Within r2SCAN on HSE06 geometries, the Ga–Mg complex (Ga_Si–Mg_Si) in 4H-SiC (4H polytype, charge 0, spin 3/2, on the hexagonal site of Si and the quasi-cubic site of Si, about Cs symmetry, nucleus: Si with 4 C at 1.86 to 1.88 Å, 3.89 Å from the atom with the most spin, mean of 2 alike) is found to have a net spin on the atom (in its Voronoi cell) of 0.005 electrons.

Nb on Hf's site next to interstitial N in monoclinic HfO2 (space group P21/c) (charge -1, spin 1/2, about C1 symmetry, nucleus: Hf with 7 O at 2.03 to 2.27 Å, 3.95 Å from the atom with the most spin) was studied in HSE06 (remark: this charge is never the stable one), where its net spin on the atom (in its Voronoi cell) equals 0.004 electrons and its net d spin on the atom (in its PAW sphere) equals 0.004 electrons.